First-principles data

| compound | symmetry | case | functional | remark | result |
|---|---|---|---|---|---|
| ZrCuSi₂ | P4/nmm | - | rev-vdW-DF2 | - | N(E) within ~0.2 eV of EF 0.429 states/eV per atom |
| Pd2Au2Al | I4/mmm | In substituting for Al, 1 in 5 | LDA | doubtful: it includes the strain energy of another functional's geometry | substitutional energy 1.4 eV |
| Ti3AlO | Cmcm | - | PBEsol+DMFT | - | highest long-lived on-site d-electron moment in the paramagnetic (PM) phase 0.180 μB; largest unscreened (instantaneous) d-shell local moment 1.631 μB; ratio of the quasiparticle effective mass to the band mass 1.244 |
| YPt5Ga2 | Fmmm | - | PET-OMAD-S (machine-learned potential) | - | cell volume per atom 16 Å³/atom |
| KC2N2I | C2/m | neutral K vacancy, 24-atom cell | AM05 | doubtful: the moment doesn't fit the electron count, so bands are partly filled on this k-mesh | net spin magnetization integrated over the cell 0.814 μB; maximum site-projected spin moment 0.133 μB |
| Ta₅W₂VC₈ | Cm | neutral tantalum vacancy defect (site 1 of 5), 48-atom cell, from the pure elements | r2SCAN | - | defect formation enthalpy ΔHf 3.7 eV |
| Ir₄Ni₅ | I4/mmm | (110)-oriented surface, 11.0 Å film | HSE06 | - | calculated band gap 0.0 eV |
| ordered AlP₀.₂₅As₀.₂₅Sb₀.₅ | Amm2 | - | PET-OMat-S (machine-learned potential) | - | Debye temperature (elastic) 340.2 K |
| ordered Zn₀.₆Cd₀.₄S₀.₆Se₀.₄ | Immm | - | r2SCAN | - | cell volume per atom 19 Å³/atom |
| CsAuClF2 | C2/m | (010) surface, 9.8 Å film | SCAN+rVV10 | doubtful: it includes the strain energy of another functional's geometry | surface energy per unit area 0.2 J m-2 |
| AgInBi | F-43m | neutral Bi vacancy, 24-atom cell | MS-B86bl | - | N(E) within ~0.4 eV of EF 0.463 states/eV per atom |
| TiMo₈ | I4/mmm | neutral titanium-on-molybdenum antisite defect (next to 6 Mo and 2 Ti), 27-atom cell, Ti-rich | PET-OMAD-S (machine-learned potential) | - | defect formation enthalpy ΔHf -0.4 eV |
| TaNi₂Al₅ | I4/mmm | - | HSE06 | - | N(E) within ~0.2 eV of EF 0.204 states/eV per atom |
| MoCo₂ | Cmcm | (001)-oriented surface, 4.1 Å film | PBEsol+DMFT | - | highest long-lived on-site d-electron moment in the paramagnetic (PM) phase 0.426 μB; largest unscreened (instantaneous) d-shell local moment 1.806 μB; ratio of the quasiparticle effective mass to the band mass 1.623 |
| ordered Ba₀.₅Ca₀.₅Zn₂O₃ | C2/m | - | HSE06 | - | average distance from Ba to its 8 nearest neighbors 2.729 Å; average distance from Ca to its 8 nearest neighbors 2.687 Å |
| CdGa₂HfO₆ | P-3m1 | (10-10)-oriented surface, 5.9 Å film | r2SCAN | - | E_vac − E_CBM 3.9 eV |
| Sr₂Ti₂AsSbOF₂ | I4mm | (100)-oriented surface, 6.1 Å film | r2SCAN | - | E_vac − EF 3.0 eV |
| PrCu₂Ge₂ | I4/mmm | - | SevenNet-l3i5 (machine-learned potential) | - | formation enthalpy -0.5 eV/atom |
| NbMoCr₄ | F-43m | substitutional rhenium on the molybdenum site, 1 in 4 | AM05 | doubtful: it includes the strain energy of another functional's geometry | substitutional energy -0.2 eV |
| Nb₅AsTe₂ | Pm | far pair | vdW-DF | doubtful: it includes the strain energy of another functional's geometry | energy of the pair relative to the two isolated defects -1.284 eV |
| Ca₂CoPt₃Si₄ | P-4m2 | neutral cobalt-on-silicon antisite defect (site 2 of 3), 30-atom cell | HISS | doubtful: the cells may be in different spin or electronic states, so their differences needn't come from the stated change | N(E) within ~0.4 eV of EF 0.338 states/eV per atom; DOS spin polarization near EF -0.49 %; net spin magnetization integrated over the cell 8.356 μB; maximum site-projected spin moment 2.553 μB |
| sodium manganese trichloride | R-3 | (0001)-oriented surface, 12.3 Å film | PBEsol | doubtful: the result may have an error that comes from the set-up or the analysis | maximum site-projected spin moment 4.431 μB |
| RhCo₃PtAg | Cm | substitutional copper on the silver site, 1 in 6 | PBEsol | - | N(E) within ~0.4 eV of EF 1.165 states/eV per atom; DOS spin polarization near EF -56.06 %; net spin magnetization integrated over the cell 38.64 μB; maximum site-projected spin moment 1.892 μB |
| MgLa₂SiO₆ | I4/m | (100)-oriented surface, 5.4 Å film | MACE-MPA-0 (machine-learned potential) | - | surface energy per unit area 0.9 J m-2 |